First-principles data

According to optB88-vdW//rev-vdW-DF2, the reaction Si2H6* → 2 SiH3* on Ru(0001) precovered with 11.8 O per nm² (1.02 nm² cell) (remark: not checked against measurements; it may split as it lands) has a reaction energy (each species adsorbed separately) of -0.94 eV.